Simulation summary

Sn2Rb2O3 (I2_13, no. 199) was studied in r²SCAN, where its density equals 4.65 g/cm³, its energy above competing phases equals -62 meV/atom and its cohesive energy equals 3.91 eV/atom.